Computed values

Within r2SCAN+rVV10, CsCu2In9 (#191) is found to have a relative area of the {0001} form in the equilibrium morphology of 11.2 %. a monoclinic fergusonite-type HoNbO4(010) slab was studied in DFT-r2SCAN, where its surface energy σ equals 0.84 J/m². Within DFT-r2SCAN, cubic antiperovskite Sr3BiN is found to have a heat of formation of -1.07 eV/atom. A Mg_i center in ZrO2 (#137) was studied in the study of a defect (r2SCAN, against HSE06's band edges, with one trapped carrier's self-interaction removed), where its ΔHf of the defect at EF = E_VBM + Eg/2 in its most favorable growth limit equals 0.10 eV and its ΔEf of the interstitial (EF at mid-gap, μ of the pure element) equals -0.51 eV. SrCa3Ni4(SO4)8 (#5) was studied in HSEsol, where its mean atomic volume equals 12.0 Å³ per atom. Within DFT-r2SCAN, interstitial S in Sr2Pd6Ge (C2/m) is found to have a binding energy (BE) of one additional S atom of 0.57 eV, a relaxation volume Ω_rel of an interstitial sulfur atom of 27.6 Å3 and a net spin moment change of the simulation cell after inserting one sulfur atom of 0.00 Bohr magnetons. Mg3CdTe4 (P-43m) was studied in r2SCAN+rVV10 (remark: no self-trapped carrier was found), where its stabilisation energy of the self-trapped hole relative to the delocalised hole equals 0.00 eV. Ti2AsTe2 (#166) (compare: mixture) was studied in RPBE, where its GGA-RPBE atomic volume equals 29.78 Å³ per atom and its E_form (GGA-RPBE) equals -0.772 eV/atom. Within DFT-r2SCAN, gamma-Fe2WO6 is found to have a bulk modulus B of 199 GPa. Within r2SCAN+rVV10, a Ba3PdSb2(101) slab (#62) is found to have a surface energy σ of 0.52 J/m². Within DFT-r2SCAN, scheelite-type LuVO4 is found to have a shear modulus G of 67 GPa and a Young's modulus E of 177 GPa. a FeCo2Al4(213) slab (#139) was studied in RPBE, where its surface energy σ equals 1.89 J/m². Within DFT-r2SCAN, Ca3RhGa3 (#12) is found to have a D_calc of 4.39 g/cm³, an energy above the lowest-energy combination of other phases of 24 meV/atom, a cohesive energy Ec of 3.50 eV/atom and an electronic density of states at the Fermi level N(EF) of 0.60 per eV per atom. Within derived from HSE06, and from the study of self-trapping (r2SCAN+rVV10, with the carrier's self-interaction removed), with any spin-orbit correction, K2MgTe2 (#72) is found to have a calculated band gap (including any spin-orbit correction) minus the self-trapped hole level depth of 2.52 eV. AgIn2AsSe2 (#119) was studied in DFT-r2SCAN, where its lowest antisite pair formation energy equals 0.53 eV. Within a fit to the RPA's screening (on r2SCAN's bands), Zn4Se3S (I-42m) is found to have a screening wavenumber of 1.23 Å⁻¹.